Computed values

Task: estimate the r2SCAN result for an O atom (of a hydroxyl; neighbours In at 2.19 Å (which has 5 O), In at 2.30 Å (6 O); H at 0.970 Å; 0.97 Å from the defect) at interstitial H (charge -1; as a hydroxyl; nearest metals In at 2.5 Å, In at 2.7 Å, Ga at 2.9 Å, In at 3.0 Å and Ga at 3.0 Å) in a-InGaZnO4 (low density, 5.53 g/cc) (remark: such values missed their lab check; a learned potential made the glass; it may ionize in a larger cell; metals trap two of the electrons, and in HSE06 such forms are almost never as stable as charge +1; the sign means little, as η is near 1).
Answer: NQCC C_Q for ¹⁷O -6.42 MHz and EFG asymmetry parameter η 0.92